First-principles data

TiCu3 (Pm-3m) was studied in SCAN (remark: doubtful: the cell isn't fully relaxed), where its density of states within about 0.2 eV of the Fermi level equals 1.188 states/eV per atom, its mean Fermi velocity equals 2.735 10⁵ m/s, its spin polarisation near the Fermi level equals 42.60 % and its largest spin moment on one atom equals 0.915 μB.